Simulation summary

crystal; space group; case; functional; remark; lowest resonant phonon-scattering frequency (sharp or broad, from the scattering phase shifts) [THz]
beta-gallium oxide; C2/m; iron at an interstitial site (Fe_{i}), defect charge +1, spin magnetic moment 3 μB; PBEsol (partly with r2SCAN force constants) + T-matrix; "not checked against measurements; the defect's scattering is probably a little low; a charged defect's resonance can depend on the cell's size; leaves out scattering by the defect's spin or reorientation; rough, as an atom is too loosely held to be harmonic"; 1.1
4H-SiC; P63mc; Se on C's site, 4H polytype, hexagonal (h) C site, neutral; HSE06 (partly with r2SCAN force constants) + T-matrix; "not checked against measurements; from a small supercell, whose images affect the defect strongly"; 5.4
indium gallium zinc oxide; R3m; barium at the indium position (BaIn), ordered host, defect in charge state -1; PBEsol (partly with r2SCAN force constants) + T-matrix; "not checked against measurements; the defect's scattering is probably a little low; a charged defect's resonance can depend on the cell's size; the real, disordered material conducts heat much less well"; 1.3
zincblende indium phosphide; -; aluminum at an interstitial site (Al_{i}), charge state +2, 1 unpaired electron; HSE06 (partly with r2SCAN force constants) + T-matrix; "not checked against measurements; the defect's scattering is probably a little low; a charged defect's resonance can depend on the cell's size; leaves out scattering by the defect's spin or reorientation"; 2.5